Simulation summary

compound, space group, case, functional, remark, result
beta-O, -, -, r2SCAN+D3(BJ), doubtful, volume per atom 18.2 Å3/atom
AgNi8In3, R3m, -, PET-OMAD-S (machine-learned potential), -, volume per atom 13.1 Å3/atom
HfTiRuFe, P4mm, -, GGA-PBEsol, -, volume per atom 14.5 Å3/atom
tetragonal AgZnSbO₄, I4̄, at the lattice parameters of AgZnAsO₄, r²SCAN, -, computed bandgap 0.42 eV
Pb2MgSe3, Immm, -, r²SCAN, -, volume per atom 26.6 Å3/atom
tetragonal manganese cobalt aluminum germanide Mn₂Co₄AlGe, P4/mmm, uniaxial strain ε = +1.5% along [001], PBEsol+DMFT, -, computed bandgap 0.00 eV
C4H12Br6O4Ta2, P-1, -, HSE06+D3, -, computed bandgap 3.60 eV
PbCdSnTe3, P3m1, -, DFT-LDA, -, density of states within about 0.2 eV of the Fermi energy 0.109 states/eV per atom